Os$_{2}$SiGe (space group P2$_{1}$) was studied in DFT-LDA (remark: doubtful: it includes the strain energy of another functional's geometry), where its energy of mixing ΔE$_{mix}$ (reference states: OsGe and OsSi, both in space group P213) equals 11.93 meV per atom.